DFT results

Task: estimate the GGA-PBE result for Sn₃ZrO₈ [P2].
Answer: volume 12.7 Å³/atom